1. RbHTe (space group P21/m): r²SCAN+D3(BJ)-ATM volume 33.8 Å³ per atom
2. tetragonal NbMo3 (space group P4/mmm, no. 123): GGA-PBEsol volume 15.8 Å³ per atom